{"compound": "Ca3Zn3Al", "space_group": "C2/m", "method": "DFT-r2SCAN", "width of the hyperbolic frequency range [eV]": 0.00, "mean imaginary part of the interband dielectric function from 800 to 2500 nm": 42}
{"compound": "Ca2Pd3Au", "space_group": "#166", "method": "DFT-r2SCAN", "width of the hyperbolic frequency range [eV]": 0.00, "mean imaginary part of the interband dielectric function from 800 to 2500 nm": 33}
{"compound": "Sr2YZn6", "space_group": "#191", "method": "DFT-r2SCAN", "width of the hyperbolic frequency range [eV]": 0.00, "mean imaginary part of the interband dielectric function from 800 to 2500 nm": 27}
{"compound": "Ti5W", "space_group": "#189", "method": "DFT-r2SCAN", "width of the hyperbolic frequency range [eV]": 0.00, "mean imaginary part of the interband dielectric function from 800 to 2500 nm": 43}
{"compound": "CaY4Rh5", "space_group": "P4/mmm", "method": "DFT-r2SCAN", "width of the hyperbolic frequency range [eV]": 0.00, "mean imaginary part of the interband dielectric function from 800 to 2500 nm": 30}
{"compound": "Ca2Au2Al", "space_group": "C2/m", "method": "DFT-r2SCAN", "width of the hyperbolic frequency range [eV]": 0.00, "mean imaginary part of the interband dielectric function from 800 to 2500 nm": 39}
{"compound": "Sr2LaYS4", "space_group": "#10", "method": "r2SCAN+rVV10", "width of the hyperbolic frequency range [eV]": 0.00, "mean imaginary part of the interband dielectric function from 800 to 2500 nm": 3.3}
{"compound": "MgGa2Al6", "space_group": "#12", "method": "DFT-r2SCAN", "width of the hyperbolic frequency range [eV]": 0.00, "mean imaginary part of the interband dielectric function from 800 to 2500 nm": 87}
{"compound": "La2CoPd3Ge4", "space_group": "#99", "method": "DFT-r2SCAN", "width of the hyperbolic frequency range [eV]": 0.00, "mean imaginary part of the interband dielectric function from 800 to 2500 nm": 35}
{"compound": "CaIrSb", "space_group": "#62", "method": "DFT-r2SCAN", "width of the hyperbolic frequency range [eV]": 0.00, "mean imaginary part of the interband dielectric function from 800 to 2500 nm": 29}
{"compound": "Mg3Rh3Ga2", "space_group": "#71", "method": "DFT-r2SCAN", "width of the hyperbolic frequency range [eV]": 0.00, "mean imaginary part of the interband dielectric function from 800 to 2500 nm": 36}
{"compound": "AgZn3Ga", "space_group": "#63", "method": "DFT-r2SCAN", "width of the hyperbolic frequency range [eV]": 0.00, "mean imaginary part of the interband dielectric function from 800 to 2500 nm": 48}
{"compound": "Sr2MgPd3As4", "space_group": "#115", "method": "DFT-r2SCAN", "width of the hyperbolic frequency range [eV]": 0.00, "mean imaginary part of the interband dielectric function from 800 to 2500 nm": 28}
{"compound": "BaNiSn2", "space_group": "#65", "method": "DFT-r2SCAN", "width of the hyperbolic frequency range [eV]": 0.00, "mean imaginary part of the interband dielectric function from 800 to 2500 nm": 21}
{"compound": "CrRh4", "space_group": "I4/m", "method": "DFT-r2SCAN", "width of the hyperbolic frequency range [eV]": 0.00, "mean imaginary part of the interband dielectric function from 800 to 2500 nm": 67}
{"compound": "Ca2HfPt4Si3", "space_group": "#115", "method": "DFT-r2SCAN", "width of the hyperbolic frequency range [eV]": 0.00, "mean imaginary part of the interband dielectric function from 800 to 2500 nm": 31}
{"compound": "La2NiGa", "space_group": "P21/m", "method": "DFT-r2SCAN", "width of the hyperbolic frequency range [eV]": 0.00, "mean imaginary part of the interband dielectric function from 800 to 2500 nm": 42}
{"compound": "Sr3Ir2Ga3", "space_group": "#63", "method": "DFT-r2SCAN", "width of the hyperbolic frequency range [eV]": 0.00, "mean imaginary part of the interband dielectric function from 800 to 2500 nm": 33}
{"compound": "Y2PdZn", "space_group": "#123", "method": "DFT-r2SCAN", "width of the hyperbolic frequency range [eV]": 0.00, "mean imaginary part of the interband dielectric function from 800 to 2500 nm": 23}
{"compound": "Ti4RhZn", "space_group": "#123", "method": "DFT-r2SCAN", "width of the hyperbolic frequency range [eV]": 0.00, "mean imaginary part of the interband dielectric function from 800 to 2500 nm": 36}
{"compound": "Sc2ZrRh3", "space_group": "#65", "method": "DFT-r2SCAN", "width of the hyperbolic frequency range [eV]": 0.00, "mean imaginary part of the interband dielectric function from 800 to 2500 nm": 25}
{"compound": "CaMg5Zn2", "space_group": "#71", "method": "DFT-r2SCAN", "width of the hyperbolic frequency range [eV]": 0.00, "mean imaginary part of the interband dielectric function from 800 to 2500 nm": 41}
{"compound": "YRh2In", "space_group": "#123", "method": "DFT-r2SCAN", "width of the hyperbolic frequency range [eV]": 0.00, "mean imaginary part of the interband dielectric function from 800 to 2500 nm": 37}
{"compound": "YIn2", "space_group": "#141", "method": "DFT-r2SCAN", "width of the hyperbolic frequency range [eV]": 0.00, "mean imaginary part of the interband dielectric function from 800 to 2500 nm": 48}